First-principles data

Compound	Space group	Case	Functional	Remark	Result
TiPtGe	P-43m	-	r2SCAN+rVV10	-	DOS within ~0.4 eV of E_F 0.503 states/eV per atom
intermetallic NbTa2W8	C2/m	-	r2SCAN	-	DOS within ~0.4 eV of E_F 0.406 states/eV per atom; Hill-averaged shear modulus G_H 126.1 GPa; isotropic Young's modulus in the Voigt–Reuss–Hill (VRH) scheme 329.5 GPa; ν_H 0.307; longitudinal wave velocity of the polycrystalline aggregate 5.045 km/s; aggregate shear-wave velocity V_S 2.665 km/s
intermetallic MnNi	P4/mmm	on the lattice of MnPd	PBEsol	-	DOS within ~0.4 eV of E_F 0.966 states/eV per atom; largest atomic spin magnetic moment 3.607 μB
rubidium lithium chromium oxide (RbLi2CrO4)	I-42m	no spin	PBEsol	-	DOS within ~0.4 eV of E_F 0.662 states/eV per atom; energy relative to the FM-initialized state 256.0 meV per Cr atom
Mn2Co3Si	Cmmm	-1.5% biaxial strain in the (001) plane	PBEsol	-	DOS within ~0.4 eV of E_F 0.588 states/eV per atom; spin polarisation of the electronic states near the Fermi level 63.44 %; largest atomic spin magnetic moment 2.884 μB; ΔE vs. the undeformed cell 5.028 meV atom⁻¹; average in-plane stress (tensile positive) -4.962 GPa
Cr3NbHf2N6	P3m1	at 2.5 GPa	r2SCAN	-	DOS within ~0.4 eV of E_F 0.237 states/eV per atom; spin polarisation of the electronic states near the Fermi level -20.05 %; largest atomic spin magnetic moment 2.502 μB
intermetallic Nb6Mn7	R-3m	-	r2SCAN	-	DOS within ~0.4 eV of E_F 1.226 states/eV per atom
TaGeNi12Ga2	I4/mmm	-4.5% biaxial strain in the (001) plane, other dimensions held	PBEsol	-	DOS within ~0.4 eV of E_F 0.676 states/eV per atom; ΔE vs. the undeformed cell 75.92 meV atom⁻¹; average in-plane stress (tensile positive) -27.15 GPa
KPtAu3C6N6	P312	-	PBEsol	doubtful: a missing or small moment may come from starting with too little spin, or none	DOS within ~0.4 eV of E_F 0.334 states/eV per atom
Ni5Cu4Sn2Sb	P3m1	-	revTPSS	-	DOS within ~0.4 eV of E_F 0.562 states/eV per atom
intermetallic BaHg2	Imma	-	WC	-	DOS within ~0.4 eV of E_F 0.728 states/eV per atom
titanium tantalum molybdenum carbide (Ti2TaMoC3)	P1	-	LDA	-	DOS within ~0.4 eV of E_F 0.419 states/eV per atom
Pb4Ge7C5	Pm	-	TM	-	DOS within ~0.4 eV of E_F 0.284 states/eV per atom
palladium cadmium gallium arsenide (Pd10CdGaAs2)	Pmmm	+1% biaxial strain in the (100) plane, other dimensions held	r2SCAN	-	DOS within ~0.4 eV of E_F 0.301 states/eV per atom; ΔE vs. the undeformed cell 3.265 meV atom⁻¹; average in-plane stress (tensile positive) 3.293 GPa
rhombohedral LaCuO3	-	-	v2-sregTM	-	DOS within ~0.4 eV of E_F 0.258 states/eV per atom
Ba2TiRuO6	P4/mmm	P4/mmm order with 67% unlike pairs	GAM	-	DOS within ~0.4 eV of E_F 0.427 states/eV per atom